First-principles data

formula; symmetry; system; method; remark; result
tetragonal Al4Sb3P; P-42m, no. 111; V_Al^0, biaxially strained by -1% in the (001) plane, cell of 32 atoms; DFT-PBEsol; -; "calculated maximum gap around the Fermi energy 0.449 eV; calculated gap between the highest occupied and lowest unoccupied levels 0.000 eV"
PtAgCuZn; Pmm2; (110) surface, 8.9 Å film; DFT-PBEsol; -; γ_surf 1.3 J/m2
HfTi2N3; I4/mmm; (110) surface, 8.7 Å film; DFT-PBE; -; electronic density of states near the Fermi level (within about 0.2 eV) 0.464 states/eV per atom
chalcopyrite magnesium silicon nitride; I-42d, no. 122; (110) face, 6.5-Å-thick slab; DFT-PBEsol; -; electron affinity 2.9 eV
rhombohedral yttrium orthoaluminate; R-3c, no. 167; (11-20) face, 7.9-Å-thick slab; WC; -; electron affinity 2.3 eV
tetragonal CuPt; P4/mmm, no. 123; -; PET-OMat-S (machine-learned potential); -; atomic volume 14 Å3/atom
orthorhombic indium monosulfide; -; (001) face, 3.9-Å-thick slab; DFT-PBE; -; γ_surf 0.2 J/m2
Zr4PtZn; C2/m; (100) surface, 16.3 Å film; DFT (LDA); doubtful: it includes the strain energy of another functional's geometry; γ_surf 2.5 J/m2